Computed values

Within HSE06@PBE, a free-standing 2D crystal of Hf$_{3}$S$_{5}$Te is found to have an IP of 6.30 eV.